First-principles data

SiC [F-43m, no. 216], substitutional Ta on the Si site at the Si-core 90° Shockley partial, Burgers vector 1/6⟨112⟩, line along ⟨110⟩, glide plane (111), core structure: glide set, with the double-period reconstruction, one defect per 12.3 Å of line by r²SCAN → distance from Ta to its nearest atom (in the bulk, charge +1) 2.02 Å, Löwdin charge of Ta (in the bulk, charge +1) 1.25 e
Mo [Im-3m], Ta on Mo's site at the ⟨100⟩ edge dislocation, Burgers vector ⟨100⟩, line along ⟨011⟩, glide plane (011), one defect per 8.9 Å of line by PBEsol → distance from Ta to its nearest atom (at the core) 2.79 Å, Löwdin charge of Ta (at the core) 0.10 e, distance of its best site from the core's centre 3.1 Å, excess Voronoi volume of its best site in the clean core 18.1 %